Simulation summary

Q: What does r2SCAN+rVV10 give for a (210) slab of Sr3NbO5 in P4/mmm, tetragonal?
A: The surface energy is 1.07 J/m2.